When Cu3Al2(SeO3)6 (space group P21/c, #14) is calculated with r2SCAN+U, the minimum selenium–oxygen bond distance d_min is 1.69 Å, the minimum aluminum–oxygen bond distance d_min is 1.85 Å and the minimum copper–oxygen bond distance d_min is 1.94 Å.

When PHSF2 (space group P21/c, #14) is calculated with r2SCAN+rVV10, the minimum phosphorus–hydrogen bond distance d_min is 1.39 Å, the minimum phosphorus–fluorine bond distance d_min is 1.56 Å and the minimum phosphorus–sulfur bond distance d_min is 1.89 Å.

We ran r²SCAN on PdAg3Zn4 (space group Pmna, #53) and found that its minimum silver–zinc bond distance d_min is 2.72 Å and its minimum palladium–zinc bond distance d_min is 2.72 Å.

When Rb3Ba2PaO6 (space group C2/m, #12) is calculated with r²SCAN, the minimum protactinium–oxygen bond distance d_min is 2.21 Å, the minimum barium–oxygen bond distance d_min is 2.71 Å and the minimum rubidium–oxygen bond distance d_min is 2.88 Å.